Simulation summary

V_Ga close to the coherent Al0.5Ga0.5N/GaN(0001) heterointerface, Al0.5Ga0.5N strained to GaN, 1.6 Å into GaN from interface 2, N-face GaN (000-1) / Al0.5Ga0.5N, 4-fold N coordination | HSE06 (remark: one site in one model; shallow levels aren't counted; the defect moves or rebonds away from this site) | energetically favoured charge state with E_F at the top of the GaN valence band: 4 e | stable defect charge state at E_F = E_C of GaN: -3 e
hydroxylated anatase TiO2(001), OH_t density = 4.7 nm⁻² (t = terminal), reaction O-H* + AlCl3 → O-AlCl2* + HCl (first ligand exchange), 1.28 nm² slab cell | r2SCAN+rVV10 | ΔZPE‡ (transition state minus adsorbed state): -0.13 eV | ΔZPE of the transition state relative to the separated reactants: -0.09 eV | zero-point energy correction to the adsorption energy before reaction: 0.04 eV | change in zero-point energy from the separated reactants to the separated products: -0.08 eV
one H2O molecule on free-standing monolayer 1H-MoS2 with a hole of one ring (three Mo and three S columns) | HSE06-D3(BJ) on r2SCAN+rVV10 geometries (remark: r2SCAN+rVV10 missed its lab check on the few such cases measured; the empty sheet may be in a higher spin state; the gas bonds to the opening on its way, and may stay there; the molecule can also react with the sheet; partly strain, at r2SCAN+rVV10's lattice constant; only a gas that has settled in a well meets a barrier) | relative energy of the membrane-crossing TS (free gas + sheet = 0): -1.82 eV
gaseous InHMeCl, name: chlorohydrido(methyl)indium | G0W0@ωB97X-D3(BJ)//ωB97X-D3(BJ) (remark: not checked against measurements) | electron binding energy of occupied level 8, numbered downward from the highest with degenerate levels taken together: 23.6 eV | electron binding energy of occupied level 9, numbered downward from the highest with degenerate levels taken together: 25.1 eV | electron binding energy of occupied level 10, numbered downward from the highest with degenerate levels taken together: 25.3 eV
sapphire (Al2O3), nickel replacing aluminum, q = -1, S = 1, approximate C3 symmetry | PBEsol on HSE06 geometries | total net spin on aluminum atoms: 0.01 electrons | total net spin on nickel atoms: 1.55 electrons | total net spin on oxygen atoms: 0.44 electrons
OH-terminated α-cristobalite SiO2(101) with 4.9 single Si-OH groups per nm², band of the Mo-Cl stretch of Cl bonded to Mo (mixed with the skeletal bend at Mo bonded to three Cl and two O; one mode per cell) at the reacting site before the step O-MoOCl3* + H2S → O-MoOCl2(SH)* + HCl (earlier: MoOCl4 binds at O-H and loses Cl as HCl), lateral cell size 1.6 nm² | PBEsol | average length of the bonds undergoing the stretching vibration: 2.313 angstrom
AlN(0001) with a 3:4 ratio of adsorbed F to top-layer Al, N atom (bonded to 2 C and Hf; one of 2 alike) of intact adsorbed Hf(NMe2)4, adsorption density 1.00 nm⁻² | r2SCAN ΔSCF on r2SCAN+rVV10 geometries (remark: its lab check passed, but had no case like this; the slab has an unscreened polarization field; partly dissociated, with a bond stretched by over 18%; the slab's own field lowers the top's lines by roughly 0.55 eV against the substrate's; a bond of the surface opens) | BE(N 1s) relative to E_vac of the surface prior to adsorption (single-line experimental calibration): 403.45 eV | N 1s binding energy shift relative to the substrate peak: 0.12 eV | initial-state term of ΔE_B(N 1s) relative to the substrate line: -0.33 eV
amorphous multicomponent oxide with In, Ga and Zn cations in a mole ratio of 5:1:6, Zn atom (bonded to 4 O; 2.50 Å from the defect) at interstitial H (charge +1; as a hydroxyl; nearest metals Zn at 2.2 Å, In at 2.5 Å, Zn at 2.5 Å, In at 2.5 Å and In at 2.6 Å) | HSE06 on r2SCAN geometries (remark: such values missed their lab check; a learned potential made the glass) | ⁶⁷Zn quadrupolar coupling constant C_Q: 18.6 MHz
a single Cu adatom at an A step (with a square microfacet) of Au(111) | transition-state theory on RPBE with r2SCAN+rVV10's prefactor (remark: the same calculation in r2SCAN+rVV10 missed its lab check on barriers; the prefactor is assumed, and may be tenfold off) | exchange rate per path for step descent at 25 °C: 1.5e+10 s⁻¹ | exchange rate per path for step descent at 100 °C: 4.2e+10 s⁻¹
amorphous In2O3, O atom (bonded to 3 In at 2.02 to 2.12 Å) (the lower in coupling of 2 such), defect-free, quenched sample 6 | HSE06 on r2SCAN geometries (remark: such values missed their lab check; a learned potential made the glass) | ¹⁷O QCC (C_Q): 5.60 MHz
amorphous Mo2C with one Mo atom replaced by P, avg. over sites | RPBE on r2SCAN geometries (remark: not checked against measurements; a learned potential made the glass; some hops end in hardly any well; some hops don't start from their lowest state; sites were chosen for an easy hop of the host's atom) | energy barrier for hopping into an adjacent Mo vacancy: 0.95 eV
polar Pca2_1 HfO2(001) slab between the Ta faces of two TaC(111) electrodes shorted together, 8-cation-layer film, NaCl-type TaC coherently strained to it, single domain, atomically abrupt interfaces, cubic fluorite as the polarization reference | r2SCAN+rVV10 (remark: not checked against measurements) | out-of-plane electric field E_z inside the film (negative if antiparallel to P): 4.7 MV/cm
Y2Si2O7 in non-crystalline form, one H2 molecule, at one cell's bottleneck, in a ring of 3 Y, 1 Si and 4 O atoms, centred 1.6 Å from the nearest atom of the undisturbed glass, closest contact H to O 1.75 Å | PBE0-D3(BJ) on r2SCAN+rVV10 geometries (remark: not checked against measurements; a learned potential made the glass; a lower path may be missing) | gas permeation barrier, taken as the maximum insertion energy along the easiest path through the glass with respect to the free gas: 1.36 eV | energy barrier for diffusion along the easiest path through the glass (highest point minus lowest-energy site): 1.58 eV
MgO, complex of aluminum replacing magnesium and titanium replacing magnesium, charge +1, spin 1, about C2v symmetry, nucleus: O with 1 Al at 1.96 Å, 4 Mg at 2.08 to 2.30 Å and 1 Ti at 2.16 Å, 2.16 Å from the atom with the most spin, mean of 2 alike | HSE06 | Fermi contact hyperfine coupling a_iso of ¹⁷O: 1.45 MHz | electron–nuclear dipolar coupling constant T for ¹⁷O (A∥ = A_iso + 2T): 1.05 MHz | ¹⁷O nuclear quadrupole coupling e²Qq/h: -1.34 MHz | EFG asymmetry (V_xx − V_yy)/V_zz: 0.02 | Voronoi atomic spin population ρ: 0.039 electrons | PAW-sphere p spin population of the atom: 0.006 electrons
InP, sulfur interstitial migration, path: the lowest for long-range travel, charge 0 | HSE06 (remark: the same calculation in r2SCAN missed its lab check) | ΔP_min, lowest principal value of the transition-state elastic dipole tensor less the orientational average of the ground-state one (P > 0 for expansion): -3.3 eV | middle eigenvalue of ΔP = P_saddle − ⟨P_ground state⟩, with ⟨ ⟩ the average over orientations (positive for lattice expansion): 3.1 eV | max. principal value of the migration dipole tensor, transition state minus orientational average of the ground state (> 0 for expansion): 3.8 eV
reaction Hf(MeCp)2(CH3)* → Hf(MeCp)2* + CH3* on Si-terminated HfSi(210) (axes b < c < a) | optB88-vdW//rev-vdW-DF2 (remark: the same calculation in rev-vdW-DF2 missed its lab check) | barrier height from the adsorbed reactant to the transition state: 0.99 eV
4H-SiC, complex of vanadium replacing silicon and a carbon vacancy, 4H polytype, charge 0, spin 1/2, on the hexagonal site of C and the hexagonal site of Si, about Cs symmetry, nucleus: C with 4 Si at 1.87 to 1.89 Å, 3.46 Å from the atom with the most spin, mean of 2 alike | DD-PBE0 on HSE06 geometries | isotropic ¹³C hyperfine coupling constant: -10.4 MHz | anisotropic ¹³C HFC A_aniso (A∥ = A_iso + 2A_aniso): -1.33 MHz | Voronoi atomic spin population ρ: -0.017 electrons
a bilayer of GaSe-type Ga2SSe (S-Ga-Ga-Se from the bottom) in AbbA CaaC stacking, sites lettered from the bottom, anions in capitals | HSE06 on r2SCAN+rVV10 geometries (remark: not checked against measurements) | calculated band gap E_g: 2.6 eV
am-InGaZnO4, O vacancy holding one H (charge 0; as H on metal; the missing O was bonded to 1 In, 1 Ga and 2 Zn; nearest metals Zn at 2.0 Å, Zn at 2.0 Å, Ga at 2.5 Å, In at 2.6 Å and Ga at 3.3 Å) | r2SCAN (remark: not checked against measurements; a learned potential made the glass; this form is never the stable one in HSE06) | standard deviation of the full EPR spectrum due to In, Ga and H hyperfine splittings: 327.5 mT | second-moment width √M_2 of the full In, Ga and H ESR hyperfine envelope omitting the nucleus with the largest share of M_2: 19.5 mT | spin participation number divided by the number of atoms in the cell (N ≈ 170): 0.049
otherwise H-covered Ge(001) with a (2×1) reconstruction, reaction SnH2* → Sn* + H2(g) (elimination from an adsorbed fragment; the group's H leaves with one of its own H atoms) bridging neighbouring atoms of two dimers in one row (Ge and Ge), 2.56 nm² slab cell | HSE06-D3(BJ)//r2SCAN+rVV10 (remark: not checked against measurements) | forward activation energy: 1.67 eV | backward barrier from the adsorbed products: 1.30 eV
interstitial O near the HfO2/Si(001) interface, 8.0 Å into the Si from interface 2, the lower (001) face of Si against HfO2, bonded to 2 Si at charge 0 | HISS (remark: one site in one model; shallow levels aren't counted) | stable charge q for E_V ≤ E_F ≤ E_C of Si: 0.00 e
diamond cubic Si in Fd-3m, Sn on Si's site next to interstitial Cu, charge 0, spin 1/2, about C2v symmetry, nucleus: Si with 4 Si at 2.36 Å, 4.71 Å from the atom with the most spin, mean of 2 alike | HSE06 (remark: probably depends on the cell's size; the isotropic part lacks core polarization) | ²⁹Si A-tensor principal component of least magnitude: -28.6 MHz | ²⁹Si hyperfine parameter A_2 (principal values ordered by magnitude): -28.6 MHz | ²⁹Si principal hyperfine coupling constant of largest magnitude: -29.7 MHz
bulk diffusion of Se in Rh | RPBE (remark: the same calculation in r2SCAN missed its lab check) | migration energy of the Se–vacancy pair on Rh sites: 1.34 eV
the reaction CH3CH2OH* → CH3CHOH* + H* on Ir(111) precovered with 1.9 (MeCp) per nm², 1.61 nm² cell | harmonic transition-state theory on optB88-vdW//rev-vdW-DF2 (remark: the same calculation in rev-vdW-DF2 missed its lab check on clean surfaces' barriers) | log10(k_f/s⁻¹) at 200 °C: 6.3 | log10(k_f/s⁻¹) at 300 °C: 7.4 | log10(k_f/s⁻¹) at 400 °C: 8.2 | log10 of the reverse rate constant in s⁻¹ at 300 °C, per site at unit coverages: 6.3
rutile SnO2, complex of gallium replacing tin and indium replacing tin, lowest formation energy configuration for each q | HSE06 (remark: the pair may not be bound; not checked against measurements) | formation enthalpy change ΔH_f of the defect (q = -2, E_F = E_VBM) at -1.5% hydrostatic volumetric strain: 26 meV | formation enthalpy change ΔH_f of the defect (q = -2, E_F = E_VBM) at +1.5% hydrostatic volumetric strain: -32 meV | change in defect formation energy at -2% biaxial strain in the (001) plane for charge state -2, with the Fermi level at the VBM: 71 meV | change in defect formation energy at +2% biaxial strain in the (001) plane for charge state -2, with the Fermi level at the VBM: -97 meV | strain-induced shift in formation energy for charge state q = -2 with E_F at the valence band maximum, uniaxial stress along [100], ε = -1%: 12 meV | strain-induced shift in formation energy for charge state q = -2 with E_F at the valence band maximum, uniaxial stress along [100], ε = +1%: -5 meV
Ta in Im-3m, randomly placed Pd atoms on Ta sites, c = 12.0/100 per lattice site, no phonons, direction-averaged | r2SCAN + Kubo-Greenwood on PBEsol geometries | electrical resistivity in the T → 0 limit: 51.3 uOhm cm | residual resistivity per unit defect concentration: 4.3 μΩ cm per % of sites
subsurface F_i at the Si-terminated C49-TiSi2(021) surface, axes a < c < b, 1.2 F atoms/nm², most stable site up to 2.37 Å deep | rev-vdW-DF2 (remark: the real surface would probably be partly covered by its own adatoms; a host atom moved far off its site; metastable, as a structure with a displaced host atom lies lower) | vibrational wavenumber of F in the frozen host (lowest of its three modes): 197 cm^-1 | frequency ν of the second stiffest of the three localized F modes with the host held fixed: 271 cm^-1 | frequency ν of the stiffest of the three localized F modes with the host held fixed: 326 cm^-1
2H-WSe2 in P6_3/mmc, complex of niobium replacing tungsten and a hydrogen interstitial, 2H polytype, at the measured lattice, charge 0, C2v symmetry, local vibrational mode: the highest of 4 | r2SCAN | harm. freq.: 1401 cm^-1 | harmonic frequency with the defect's H replaced by D: 993 cm^-1
baddeleyite (ZrO2), palladium replacing zirconium, N↑ − N↓ equivalent to 0 μB at q = 0 and 1 μB at q = -1 | HISS + one-dimensional multiphonon theory with HSE06 coupling (remark: the host also self-traps holes; other routes probably dominate; such values missed their lab check badly, and real capture can be far faster) | direct multiphonon hole capture cross-section at room temperature, charge state -1: 1.5e-19 cm²
breaking of the Al-N bond in a cluster model of AlN, AlF2(H2O)-NHAl(OH)2(H2O), on reaction with HCl in the aqueous phase, explicit solvation by 3 extra waters, 1 molar etchant in preassociated form, bond from metal to entering group formed first | B3LYP-D4/C-PCM (remark: this method missed its lab check; the metal has fewer neighbors than in many solids, so may react far more easily than its film; the metal may hold too few waters; ωB97M-V's barriers on metals are below measured ones; forms with a further bridge, which can be much lower, were left out) | Gibbs free energy increase at 25 °C between the two points that define the ωB97M-V barrier: 56.8 kJ/mol
tetragonal P42/nmc Hf0.5Zr0.5O2 with Gd substituting 12.5% of the cation sites and charge-compensating vacancies on 3.12% of the O sites, in-plane cell vectors of the polar phase's (001) plane scaled by +2% biaxial strain, own orientation of lowest energy, one special quasi-random Hf14Zr14Gd4O62 cell | HSE06 on r2SCAN+rVV10 geometries (remark: the same calculation in r2SCAN+rVV10 missed its lab check; the tetragonal cell is distorted, and is tetragonal only on average) | total energy difference with respect to the Pca2_1 ferroelectric film: 13.4 meV per formula unit
Si3Ge in the P-4m2 structure with 1.04% substitution of Si by As (3.8×10²⁰ cm⁻³), chemically ordered alloy, neutral supercell dopants, site coordinated by 2 Si + 2 Ge, host r2SCAN lattice constants, mm2 site symmetry, SOC neglected | HSE06 on r2SCAN geometries (remark: this method missed its lab check; another form is close in energy, and other methods may prefer it) | m_opt,∥c (undoped host, RBA, matched electron concentration): 0.350 m_e | basal-plane (⊥ c) electron conductivity mass of the pristine host under equivalent rigid-band n-type doping: 0.470 m_e